Computed values

Calculations on the (1 1 0) surface of zinc-blende CdSe (F-43m, #216) (12.9 Å thick film) with SevenNet-l3i5 (machine-learned potential) yield a surface formation energy of 0.27 J m⁻². Calculations on the (0 0 1) surface of monoclinic BiS2 (C2/m, #12) (13.2 Å thick film) with PET-OMat-S (machine-learned potential) yield a surface formation energy of 0.10 J m⁻². Calculations on the (0 1 0) surface of monoclinic AlMo2WN4 (Cm, #8) (4.6 Å thick film) with r2SCAN (remark: doubtful: it includes the strain energy of another functional's geometry) yield a surface formation energy of 1.39 J m⁻². Calculations on the (11-20) surface of trigonal Pb3S2Se (P-3m1, #164) (6.3 Å thick film) with PBEsol yield a surface formation energy of 0.62 J m⁻². Calculations on the (1 1 0) surface of orthorhombic Ni3Fe2Mn (Pmmm, #47) (8.1 Å thick film) with PBE (remark: doubtful: it includes the strain energy of another functional's geometry) yield a surface formation energy of 2.21 J m⁻². With r2SCAN, we obtain for the (1 1 0) surface of tetragonal HfTi2CN2 (I4/mmm, #139) (6.6 Å thick film) (remark: doubtful: it includes the strain energy of another functional's geometry) a surface formation energy of 1.39 J m⁻². Calculations on the (1 0 0) surface of monoclinic WNbGe2Si2 (C2/m, #12) (16.3 Å thick film) with rVV10 (remark: doubtful: it includes the strain energy of another functional's geometry) yield a surface formation energy of 1.73 J m⁻². Calculations on the (1 1 0) surface of half-Heusler PtYSb (9.2 Å thick film) with r2SCAN yield a surface formation energy of 1.23 J m⁻². Calculations on the (110) surface of rock-salt CsF (Fm-3m) (17.1 Å film) with PET-MAD-S 1.6 (machine-learned potential) yield a surface formation energy of 0.31 J m⁻². With SevenNet-l3i5+D3(BJ) (machine-learned potential), we obtain for the (11-20) surface of rhombohedral InZnScO4 (R3m, #160) (6.9 Å thick film) a surface formation energy of 1.24 J m⁻². Calculations on the (1 0 0) surface of orthorhombic Pb2MgCa2Sr (Pmn21, #31) (10.2 Å thick film) with PBE yield a surface formation energy of 0.55 J m⁻². With MACE-MPA-0 (machine-learned potential), we obtain for the (10-10) surface of PtNiTe2 (P-3m1) (3.6 Å film) a surface formation energy of 0.39 J m⁻². Calculations on the (11-20) surface of MgPbSeTe (R3m) (8.5 Å film) with LDA (remark: doubtful: it includes the strain energy of another functional's geometry) yield a surface formation energy of 0.49 J m⁻². With PBE, we obtain for the (0001) surface of WPb2 (P6222) (5.1 Å film) a surface formation energy of 0.37 J m⁻². With PBEsol, we obtain for the (100) surface of NbNO (I41md) (7.8 Å film) a surface formation energy of 0.80 J m⁻². With PET-OMat-S (machine-learned potential), we obtain for the (0 0 1) surface of rock-salt YS (Fm-3m, #225) (5.5 Å thick film) a surface formation energy of 0.48 J m⁻². With PBE, we obtain for the (0 0 1) surface of eta-Sn4Au (Ccce, #68) (10.0 Å thick film) a surface formation energy of 0.41 J m⁻². With PBEsol, we obtain for the (1 1 0) surface of B1 ScN (7.9 Å thick film) a surface formation energy of 3.07 J m⁻². With r2SCAN, we obtain for the (1 1 0) surface of rock-salt TiN (Fm-3m, #225) (10.3 Å thick film) (remark: doubtful: it includes the strain energy of another functional's geometry) a surface formation energy of 2.98 J m⁻². With LDA, we obtain for the (1 1 0) surface of tetragonal Al2RhRu (P4/mmm, #123) (4.2 Å thick film) (remark: doubtful: it includes the strain energy of another functional's geometry) a surface formation energy of 2.66 J m⁻². Calculations on the (11-20) surface of ilmenite CdSnO3 (R-3) (8.2 Å film) with PBEsol yield a surface formation energy of 1.15 J m⁻². Calculations on the (11-20) surface of hcp Ir (P63/mmc, #194) (6.9 Å thick film) with LDA (remark: doubtful: it includes the strain energy of another functional's geometry) yield a surface formation energy of 3.61 J m⁻². Calculations on the (110) surface of CuSn4 (Ccce) (11.1 Å film) with PBE (remark: doubtful: it includes the strain energy of another functional's geometry) yield a surface formation energy of 0.40 J m⁻². Calculations on the (1 1 0) surface of wakefieldite (VYO4) (5.0 Å thick film) with PBEsol+U (remark: doubtful: it includes the strain energy of another functional's geometry) yield a surface formation energy of 0.83 J m⁻².